Computed values

When Y2ScAlO6 in R-3 is calculated with MACE-MPA-0 (machine-learned potential), the elastic constant C44 is 58.97 GPa, the Poisson's ratio (Hill average) is 0.277, the longitudinal speed of sound in a polycrystal is 7.035 km/s, the transverse speed of sound in a polycrystal is 3.908 km/s and the elastic Debye temperature is 570.9 K. We ran MEAM (force field) on Pd4Ni3 in R-3m and found that its elastic constant C44 is 52.25 GPa. We ran PET-OMat-S (machine-learned potential) on ordered In0.75Al0.25As0.75Sb0.25 in R3m and found that its elastic constant C44 is 22.04 GPa, its Poisson's ratio (Hill average) is 0.280, its Vickers hardness (empirical estimate) is 3.643 GPa, its longitudinal speed of sound in a polycrystal is 3.966 km/s, its transverse speed of sound in a polycrystal is 2.193 km/s and its elastic Debye temperature is 234.9 K. When SbNbC2 in P63mc is calculated with PET-MAD-S 1.6 (machine-learned potential) (remark: doubtful: it relaxed to a cell whose proportions differ from the given one's by over 8%), the elastic constant C44 is 13.95 GPa, the Poisson's ratio (Hill average) is 0.298, the longitudinal speed of sound in a polycrystal is 4.710 km/s, the transverse speed of sound in a polycrystal is 2.525 km/s and the elastic Debye temperature is 318.8 K.